Calculated properties

BiN2F5 in Immm, +1.5% biaxial strain in the (100) plane by rev-vdW-DF2 -> E(ε) − E(0) -0.723 meV per atom, mean in-plane stress σ$_∥$ (positive = tensile) 0.232 GPa